Calculated properties

According to HSE06, Hf-site Rh in HfZrO4 (Pc, #7) (net spin 1 μB at charge -4 and 0 μB at charge -5, in a metastable form at charge -5) (remark: it has rearranged away from the named sites; one charge is never the lowest (negative U); such barriers missed their lab check, and real ones can be far lower) has a classical capture barrier from the configuration-coordinate curves (electron capture at charge -4) of 0.09 eV and a Marcus capture barrier (electron capture at charge -4) of 0.08 eV.

At the DD-r2SCAN level, O-site P in zincite (ZnO) (net spin 0 μB at charge +3 and 1 μB at charge +2, in a metastable form at charge +3) (remark: the same atoms are lower as another defect; a lower electronic state was found; it has rearranged away from the named sites; one charge is never the lowest (negative U); one vibration describes it poorly; such barriers missed their lab check, and real ones can be far lower) shows a classical capture barrier from the configuration-coordinate curves (hole capture at charge +2) of 0.07 eV.